We ran DFT-r2SCAN on the (11-20) facet of Li4 N2 Zn1 in R-3m (7.2 Å thin film) and found that its E_vac − E_VBM is 3.96 eV. We ran DFT-PBEsol on a manganese-for-iron substitution in Fe2 Pd5 in P-1 (1 in every 8 substituted) and found that its substitution energy E_sub is -0.20 eV.